First-principles data

DFT (PBEsol) gives monoclinic HfGa2F8 [C2/m, no. 12] (remark: doubtful) a c-axis length of 5.177 angstrom and a nearest-neighbor distance averaged over all atoms of 1.977 angstrom.
r2SCAN+rVV10 gives trigonal Si9C7 [P3m1, no. 156] (remark: doubtful: the cell's symmetry or starting geometry may have kept it from a lower structure) a c-axis length of 26.23 angstrom and a crystal density of 3.099 g/cm3.
r2SCAN meta-GGA predicts that hexagonal BaGe3O4 [P-62c, no. 190] ((10-10)-plane biaxial strain: +1.6%) has a c-axis length of 5.795 angstrom, a crystal density of 5.053 g/cm3, a nearest-neighbor distance averaged over all atoms of 2.023 angstrom, a shortest Ba–X distance (X in the first shell) of 2.751 angstrom, a longest Ba bond length in the first coordination shell of 2.897 angstrom and an out-of-plane strain ε_⊥ for the (10-10) orientation of -1.776 %.
DFT (PBEsol) gives tetragonal GaAl4N5 [I-4, no. 82] (uniaxial strain ε = +3% along [110]) a c-axis length of 4.334 angstrom, a crystal density of 3.814 g/cm3, a nearest-neighbor distance averaged over all atoms of 1.902 angstrom, a shortest Ga–X distance (X in the first shell) of 1.956 angstrom, a longest Ga bond length in the first coordination shell of 1.966 angstrom and an avg. transverse strain ε_T of -0.868 %.